PBEsol+DMFT run on NiPd2Mn2Co3 [#115] finished: calculated energy band gap = 0.00 eV
r2SCAN run on ZrHf4S6Se4 [#156] finished: calculated energy band gap = 0.87 eV
r2SCAN+SOC run on AgAuPd6 [#123] finished: calculated energy band gap = 0.00 eV
PBEsol run on AlIn5P5As [#156], on the lattice of Ga5AlP5As finished: calculated energy band gap = 0.54 eV
HSE06 run on Fr4HgP2 [R-3m] finished: calculated energy band gap = 0.84 eV
r2SCAN run on Fe5Pt3 [I-4m2] finished: calculated energy band gap = 0.00 eV
SCAN+rVV10 run on OsNaCsO4 [#82], +2% uniaxial strain along [001], other dimensions held finished: calculated energy band gap = 1.31 eV
rMS-RPBEl run on CO2 [#60] finished: calculated energy band gap = 7.46 eV
HSE06 run on AlAsS2 [P2/c], at 6 GPa finished: calculated energy band gap = 0.00 eV
HSE06@PBE run on 2H-TaLiS2, -1% uniaxial strain along [1-100] finished: calculated energy band gap = 1.09 eV
B1WC run on GeSb6S10 [R-3m], at 0.5 GPa finished: calculated energy band gap = 0.87 eV
RS-DDH run on C22H12S4 [#2], at 2 GPa finished: calculated energy band gap = 2.62 eV
HSE06 run on In3Ga4AlN8 [Pm] finished: calculated energy band gap = 1.93 eV
HSE06 run on NiAs-type BeTe [P63/mmc], at 20 GPa finished: calculated energy band gap = 0.00 eV [expt.: BeTe (F-43m) at ambient pressure: band gap 2.8 eV]
r2SCAN+D3(BJ)-ATM run on ZnCu2CdSc4 [#166], -0.75% biaxial strain in the (0001) plane finished: calculated energy band gap = 0.00 eV
r2SCAN run on SnCd2SiAs4 [#40] finished: calculated energy band gap = 0.00 eV